{"compound": "C2HK5N4", "space_group": "P4/ncc", "method": "HSE06 hybrid DFT", "calculated least direct gap [eV]": 5.27, "calculated band gap with spin-orbit coupling [eV]": 5.27}
{"compound": "PuBiNa2O6", "space_group": "R3, #146", "method": "r²SCAN shifted to the HSE06 gap", "refractive index at 589 nm (across c)": 3.45, "refractive index at 589 nm (along c)": 3.02}
{"compound": "NaSr2OsO6", "space_group": "P21/c", "method": "r2SCAN meta-GGA", "mean Bader basin volume (Na) [Å³]": 7.2, "mean Bader basin volume (Sr) [Å³]": 16.5, "mean Bader basin volume (Os) [Å³]": 9.2, "mean Bader basin volume (O) [Å³]": 14.1}
{"compound": "AuZrMg", "space_group": "P63/mmc, #194", "method": "r2SCAN meta-GGA", "mean interband ε2 from 800 to 2500 nm": 26}
{"compound": "Ga4YCa3", "space_group": "P4/mmm, #123", "method": "r2SCAN meta-GGA", "colour CIELAB (L*)": 82, "colour CIELAB (a*)": -3, "colour CIELAB (b*)": 1, "colour CIELAB (C*)": 3}
{"compound": "PuK2CsF6", "space_group": "R3, #146", "method": "r2SCAN meta-GGA", "magnetisation [T]": 0.26}
{"compound": "Sc8BiS4", "space_group": "I4/m, #87", "method": "r2SCAN meta-GGA", "volume [Å³ per atom]": 20.9}
{"compound": "CdFe2PaO6", "space_group": "P1", "method": "r²SCAN+U", "calculated least direct gap [eV]": 1.93, "calculated band gap with spin-orbit coupling [eV]": 1.35}
{"compound": "Ga4Pd6Ba", "space_group": "P-6m2, #187", "method": "r2SCAN meta-GGA", "interband ε2 (3 eV)": 12, "interband ε2 (5 eV)": 5.7}
{"compound": "NbCs3Po4", "space_group": "I-43m, #217", "method": "r²SCAN+rVV10", "formation energy [eV per atom]": -0.76}
{"compound": "Al2Pd9Te", "space_group": "P4/mmm, #123", "method": "r2SCAN meta-GGA", "plasma frequency [eV]": 2.90, "rms Fermi velocity [×10⁵ m/s]": 2.67, "resistivity times mean free path [×10⁻¹⁶ Ω m²]": 18.6, "lowest plasma frequency [eV]": 2.64, "highest plasma frequency [eV]": 3.02, "resistivity times mean free path along best axis [×10⁻¹⁶ Ω m²]": 17.2}
{"compound": "Au6PtBa12", "space_group": "R-3, #148", "method": "r2SCAN meta-GGA", "shear modulus [GPa]": 7.5, "Young's modulus [GPa]": 20.0, "Poisson ratio": 0.34, "density [g/cm³]": 6.08, "hydrostatic bulk modulus [GPa]": 20.6, "universal anisotropy index": 0.62}